Simulation summary

crystal & space group & system & method & result \\
\hline
cubic Pb$_{3}$YBiSe$_{3}$ & Pm$\bar{3}$m & start: HSE06 & G₀W₀@HSE06 with spin-orbit coupling & energy margin of the class assignment at the G0W0 level 0.83 eV \\
hexagonal CdGaBiSe & P6$_{3}$mc & start: HSE06 & G₀W₀@HSE06 with spin-orbit coupling & energy margin of the class assignment at the G0W0 level 0.60 eV; E$_{inv}$ (G0W0, negative for inverted bands) -0.60 eV; lasting inversion energy E$_{inv}$ at the G_0W_0 level -0.60 eV \\
InGeTe & R-3m & start: HSE06 & G₀W₀@HSE06 with spin-orbit coupling & energy margin of the class assignment at the G0W0 level 0.04 eV; E$_{inv}$ (G0W0, negative for inverted bands) 0.04 eV; lasting inversion energy E$_{inv}$ at the G_0W_0 level 0.04 eV \\
trigonal In$_{2}$SbAs & P3m1 & start: HSE06 & G₀W₀@HSE06 with spin-orbit coupling & energy margin of the class assignment at the G0W0 level 0.28 eV; E$_{inv}$ (G0W0, negative for inverted bands) -0.53 eV; lasting inversion energy E$_{inv}$ at the G_0W_0 level -0.28 eV \\